Calculated properties

α-cristobalite SiO2(101) with 4.9 single silanols per nm², etch step (*O)2SiF2 + HBr(g) → (*O)SiBrF2 + *OH (HBr breaking the Si-O back bond; once the site has reacted with 1 HF), 1.63 nm² cell by r²SCAN+rVV10 (remark: charges from the smooth valence density) → total Bader charge of the atoms that came from the gas (at the transition state) -0.01 e, total Bader charge of the atoms that came from the gas (with the products adsorbed) -0.01 e